First-principles data

Task: estimate the r²SCAN result for Ca₅CuAg₄ (space group P4/mmm, No. 123).
Answer: volume 24.4 Å^3/atom

Task: estimate the r²SCAN result for MgFe₃B₄ (space group Cmcm, No. 63).
Answer: volume 8.8 Å^3/atom

Task: estimate the r2SCAN+rVV10 result for K2CeHfS4 (space group P2/m).
Answer: volume 24.7 Å^3/atom

Task: estimate the r2SCAN+rVV10 result for Ba₃SrCu₂ (space group C2/m, No. 12).
Answer: volume 42.8 Å^3/atom

Task: estimate the r²SCAN result for Cs₂Mg₅Sn₃ (space group I4/mmm, No. 139).
Answer: volume 31.6 Å^3/atom

Task: estimate the r²SCAN result for Ba₂Au₄ZnIn₃ (space group P4̄m2, No. 115).
Answer: volume 25.6 Å^3/atom

Q: What does r²SCAN give for Cr3NiIr4 (space group I4/mmm)?
A: The volume is 13.2 Å^3/atom.

Task: estimate the r²SCAN result for V₁₂FeCo₃ (space group Pmmm, No. 47).
Answer: volume 12.3 Å^3/atom

Q: What does r2SCAN+rVV10 give for C7H2ClF3O2 (space group P21/c)?
A: The volume is 11.4 Å^3/atom.

Q: What does r2SCAN+U give for Zn₄Mn₅Te₃O₁₈ (space group C2/c, No. 15)?
A: The volume is 11.8 Å^3/atom.

Task: estimate the r²SCAN result for ScAg₄In (space group F4̄3m, No. 216).
Answer: volume 19.2 Å^3/atom

Q: What does r2SCAN+rVV10 give for Rb3NpPu2Te6 (space group C2/m)?
A: The volume is 38.6 Å^3/atom.